| formula | functional | remark | 0 K thermochemical threshold energy [eV] |
|---|---|---|---|
| the gas-phase ion-pair formation e⁻ + TeMe(OSiMe3) → TeMe⁻ + OSiMe3⁺ (rearranged) + e⁻ | B2GP-PLYP-D3(BJ)//ωB97X-D3(BJ) | not checked against measurements | 7.13 |